PET-OMAD-S (machine-learned potential) predicts that ordered In0.5Ga0.5As0.5Sb0.5 (No. 160) (+3% biaxial strain in the (0001) plane) has a volume of 29.8 Å³ per atom.
DFT (LDA) predicts that ScInAlN3 (C2/m) has a volume of 10.6 Å³ per atom.
DFT-PBE gives Mo2HfN3 (No. 187) a volume of 10.7 Å³ per atom.
MEAM (force field) predicts that Cu3Co (No. 65) (+3% biaxial strain in the (001) plane) has a volume of 12.2 Å³ per atom.